Simulation summary

| Formula | Symmetry | Theory | Absorption of a small sphere in water (400 to 700 nm) [μm²/μm³] | Absorption of a small sphere in water (700 to 1350 nm) [μm²/μm³] |
|---|---|---|---|---|
| BaAu3Al4 | P4/mmm | DFT-r2SCAN | 22 | 3.9 |